1. tetragonal HfSiO₄ (hafnium silicate) in I4₁/amd, lanthanum atom occupying a hafnium lattice site (La_Hf), total magnetic moment 1 μB for q = 0 and 0 μB for q = -1: r²SCAN (remark: less sure for a partly filled level; from an extrapolated curve; such barriers missed their lab check, and real ones can be far lower) classical capture barrier from the configuration-coordinate curves (hole capture at charge -1) 0.04 eV, Marcus capture barrier (hole capture at charge -1) 0.04 eV
2. reaction Ru(chd)(CO)3* → Ru(chd)(CO)2* + CO* on Al-terminated RuAl(100) precovered with 1.9 CH3CH(CH2)CH3 per nm², 1.61 nm² cell, chd: 1,3-cyclohexadiene: optB88-vdW//rev-vdW-DF2 (remark: the same calculation in rev-vdW-DF2 missed its lab check on clean surfaces' barriers; DFT didn't follow the whole path) activation barrier from the adsorbed reactant 0.41 eV, energy of the transition state less that on the clean surface, both relative to the gas -0.28 eV
3. rock salt magnesium oxide, platinum atom occupying a magnesium lattice site (Pt_Mg), total magnetic moment 1 μB for q = +1 and 2 μB for q = 0: HSE06 (remark: a lower electronic state was found; such values missed their lab check) emission width at 0 K (electron capture at charge +1) 0.85 eV
4. amorphous In-Ga oxide (In:Ga = 1:5), O atom (bonded to 3 Ga; 3.98 Å from the defect) at an O vacancy holding one H (charge +1; as H on metal; the missing O was bonded to 3 Ga; nearest metals Ga at 1.7 Å, Ga at 2.1 Å, Ga at 2.2 Å, Ga at 3.4 Å and Ga at 3.6 Å): HSE06 on r2SCAN geometries (remark: such values missed their lab check; a learned potential made the glass; the structure isn't a minimum in HSE06) quadrupole coupling C_Q of ¹⁷O 6.41 MHz
5. In-Ga-Zn oxide (amorphous, 3:2:1 metal atomic ratio), O atom (bonded to 1 In, 1 Ga and 1 Zn; 3.99 Å from the defect) at interstitial H (charge +1; as a hydroxyl; nearest metals Zn at 2.4 Å, In at 2.5 Å, Zn at 2.5 Å, Ga at 2.6 Å and Zn at 2.7 Å): LAK on r2SCAN geometries (remark: such values missed their lab check; a learned potential made the glass) quadrupole coupling C_Q of ¹⁷O 4.96 MHz
6. vacant O site near the boundary between HfO₂ and GaN(0001), 1.5 Å into the amorphous HfO2 from interface 2, the N face, (000-1), of GaN against HfO2, total charge +1, reaction: H in the O vacancy → the vacancy + H on a nearby anion: HISS (remark: one path at one site in one model; not checked against measurements) forward barrier 2.17 eV, reverse barrier 0.61 eV, reaction energy (final less initial state) 1.56 eV
7. single Co adatom on Mn-substituted Ta(110) (Mn in 1/4 of the top layer): PBEsol (remark: the same calculation in r2SCAN+rVV10 missed its lab check on metal adatoms; the adatom is partly embedded, or the surface buckles under it; functionals disagree on its spin; the clean slab's structure differs between functionals; the added element's arrangement is assumed) adsorption energy from the free atom (negative if bound) -5.794 eV
8. SiBr₃ + GeH₃Br abstraction channel of the gas-phase SiBr₄ + GeH₃ reaction: PBE0-D3(BJ)//ωB97X-D3(BJ) reaction enthalpy at 298 K 11.7 kJ/mol
9. diffusion of the interstitial N along the coincidence interface of Al3Sc(111) with N-terminated WC-type TaN(0001), commensurate 1:4 interface supercell, rotated 0°, TaN strained -1.6%/-1.6%: PBEsol (remark: the same calculation in r2SCAN missed its lab check; an idealized interface) migration barrier (along [10-1]) 0.53 eV, migration barrier (along [-12-1]) 0.53 eV, migration barrier in the easiest direction minus the bulk's -0.57 eV, migration barrier in the easiest direction minus the bulk's, plus the segregation energy -0.65 eV
10. Aurivillius-phase SrBi2Ta2O9 in Cmc21, interstitial F, with the pure elements as reservoirs: rev-vdW-DF2 with HSE06 band edges (remark: a lower state may be missing; not checked against measurements) formation energy with Fermi level in mid gap -1.38 eV, most stable charge with Fermi level in mid gap -1 e
11. K/Nb co-doped perovskite BaTiO₃ (1 K_Ba + 1 Nb_Ti per 8 f.u.), monoclinic Cm, one special quasirandom structure, stress-free, pseudocubic axes a ≤ b ≤ c: r2SCAN+rVV10 (remark: not checked against measurements) lattice constant a 4.006 Å, lattice constant b 4.006 Å, lattice constant c 4.010 Å, volume per formula unit 64.36 Å³, mean bond angle at the anions that join octahedra 172.6 degrees, largest deviation of a cell angle from 90° 0.2 degrees
12. sublimation Al2(NHtBu)2(NMe2)4(s) → Al2(NHtBu)2(NMe2)4(g), 2 formula units per primitive cell of the P21/c molecular crystal: r2SCAN+rVV10//rev-vdW-DF2 (remark: the same calculation in rev-vdW-DF2 missed its lab check on differences between like compounds) sublimation enthalpy at 298 K 138.5 kJ/mol
13. dissociation of adsorbed Si₃H₈ into SiH₃SiHSiH₃* and H* on Si-terminated NbSi₂(101̄2) bearing 7.8 CH₃O per nm², A = 1.53 nm²: harmonic transition-state theory on RPBE//rev-vdW-DF2 (remark: the surface itself rearranges; the layer rearranges into a higher form than its reference, and a lower one may exist; the barrier may be too low, as DFT didn't follow the whole path) log10 of the backward rate constant in s⁻¹ (300 °C, per site at unit coverages) 12.4
14. reaction CH₃CH₂OH* → CH₃CH₂O* + H* on Mo(110) with 1.1 toluene per nm² preadsorbed, A = 1.75 nm²: harmonic transition-state theory on RPBE//rev-vdW-DF2 (remark: any barrier to entering the layer is left out) log10 of the reaction probability per collision from the gas (300 °C, if the layer doesn't block it) -4.8
15. amorphous ternary oxide containing indium and gallium in a mole ratio of 1 to 2, Ga atom (bonded to 5 O; to 6 O without the defect; 3.94 Å from the defect) at an O vacancy (charge +2; the missing O was bonded to 1 In and 2 Ga; nearest metals Ga at 2.1 Å, Ga at 2.2 Å, In at 2.9 Å, In at 3.3 Å and Ga at 3.4 Å): r²SCAN (remark: such values missed their lab check; a learned potential made the glass) quadrupole coupling C_Q of ⁷¹Ga -18.0 MHz, field-gradient asymmetry η 0.80
16. hydroxylated (0001) surface of α-Al₂O₃ at a bridging OH coverage of 15.3 nm⁻², band of the skeletal bend at C bonded to O and Ru (mixed with the skeletal bend at Ru bonded to six C and O; the higher in wavenumber of 2 such; one mode per cell) at the reacting site after the step Ru(chd)(CO)3 → Ru(chd)(CO)2* + CO (chd = 1,3-cyclohexadiene), simulation cell of 1.4 nm²: rev-vdW-DF2 (remark: such values missed their lab check in r2SCAN+rVV10; the product may have lower forms; less sure, as it couples to atoms that were held) harmonic wavenumber 543 cm-1